DFT results

crystal; system; theory; remark; result
hydroxylated monoclinic HfO2(001), with 7.6 bridging OH per nm²; "band of the bend of OH bonded to two Hf (the highest in wavenumber of 4 such; one mode per cell) at the reacting site after the step O-H* + MoO2Cl2 → O-MoO2Cl* + HCl, 1.1 nm² cell"; PBEsol; "such values missed their lab check in r2SCAN+rVV10; the product may have lower forms"; vibrational frequency in the harmonic approximation 1242 cm^-1
cubic diamond (C); nearest-neighbor Si_C–V_C pair, total spin moment of 1 μB in the -1 charge state and 0 μB in the -2 charge state; DD-r2SCAN; -; "configuration coordinate displacement ΔQ for the -1/-2 transition 0.26 amu^½ Å; largest atom displacement on changing charge state, -1/-2 0.04 Å"